{"formula": "cubic NiMnSb(111)/hexagonal Ho(0001)", "xc": "r2SCAN+rVV10", "interfacial work of separation [J/m^2]": 3.06, "closest atomic contact across the interface [angstrom]": 2.81, "contact potential difference [eV]": 0.45}
{"formula": "anti-Ruddlesden-Popper Ca4P2O(001)/orthorhombic Cd2GeAs4(001)", "xc": "r2SCAN+rVV10", "interfacial work of separation [J/m^2]": 0.67, "closest atomic contact across the interface [angstrom]": 2.34, "potential step due to the interface dipole [eV]": -1.25}
{"formula": "orthorhombic PbZrO3(001)/PbFCl-type LaSF(001)", "xc": "r2SCAN+rVV10", "interfacial work of separation [J/m^2]": 1.36, "closest atomic contact across the interface [angstrom]": 2.37, "potential step due to the interface dipole [eV]": -1.54}
{"formula": "2L-HfZrSe4", "xc": "r2SCAN+rVV10", "remark": "this method failed a lab check: work of separation", "work of adhesion [J/m^2]": 0.287}
{"formula": "R-3m CuAlO2(01-12) on R3m InSe(0001)", "xc": "r2SCAN+rVV10", "interfacial work of separation [J/m^2]": 0.33, "closest atomic contact across the interface [angstrom]": 3.00, "potential step due to the interface dipole [eV]": -0.02}
{"formula": "hexagonal Co(0001)/cubic Nb3Sn(111)", "xc": "r2SCAN+rVV10", "interfacial work of separation [J/m^2]": 3.52, "closest atomic contact across the interface [angstrom]": 2.37, "contact potential difference [eV]": 1.28}
{"formula": "antiperovskite Ti3AlC(100)/rhombohedral Pt2Te3(0001)", "xc": "r2SCAN+rVV10", "interfacial work of separation [J/m^2]": 1.48, "closest atomic contact across the interface [angstrom]": 2.72, "contact potential difference [eV]": -0.25}
{"formula": "cubic Ir(111)/wurtzite-derived Zn2PN3(100)", "xc": "r2SCAN+rVV10", "remark": "this method failed a lab check: work of separation", "interfacial work of separation [J/m^2]": 2.32}
{"formula": "film of W(110) on Ti-ended Ti2AlN(0001)", "xc": "r2SCAN+rVV10", "interfacial work of separation [J/m^2]": 6.26, "adhesion work (no more than twice the surface energy of the metal) [J/m^2]": 6.26, "wetting angle [°]": 53, "interfacial separation [angstrom]": 2.33}
{"formula": "hexagonal NbN(10-10)/bcc Nb(100)", "xc": "r2SCAN+rVV10", "interfacial work of separation [J/m^2]": 3.84, "closest atomic contact across the interface [angstrom]": 2.04, "contact potential difference [eV]": 1.85}
{"formula": "Fd-3m LaRh2(100) on Pnma Sb2S3(100)", "xc": "r2SCAN+rVV10", "remark": "this method failed a lab check: work of separation", "interfacial work of separation [J/m^2]": 2.78}
{"formula": "Immm RbO(011) on C2/c Nb2O5(100)", "xc": "r2SCAN+rVV10", "interfacial work of separation [J/m^2]": 0.52, "closest atomic contact across the interface [angstrom]": 2.81, "potential step due to the interface dipole [eV]": -3.10}
{"formula": "α-Al(111)/hexagonal Pt2B(0001)", "xc": "r2SCAN+rVV10", "interfacial work of separation [J/m^2]": 3.87, "closest atomic contact across the interface [angstrom]": 2.45, "contact potential difference [eV]": -1.30}
{"formula": "P-3m1 SrMg2As2(0001) on P63/mmc BaAgP(0001)", "xc": "r2SCAN+rVV10", "interfacial work of separation [J/m^2]": 1.23, "closest atomic contact across the interface [angstrom]": 2.57, "potential step due to the interface dipole [eV]": 1.71}
{"formula": "film of Os(0001) on LaScO3(100)", "xc": "r2SCAN+rVV10", "remark": "this method failed a lab check: a work of adhesion's change between two substrates", "interfacial work of separation [J/m^2]": 1.69, "adhesion work (no more than twice the surface energy of the metal) [J/m^2]": 1.69, "wetting angle [°]": 122}
{"formula": "rhombohedral KNdS2(0001)/trigonal Ge2Sb2Te5(0001)", "xc": "r2SCAN+rVV10", "interfacial work of separation [J/m^2]": 0.23, "closest atomic contact across the interface [angstrom]": 3.65, "potential step due to the interface dipole [eV]": -1.58}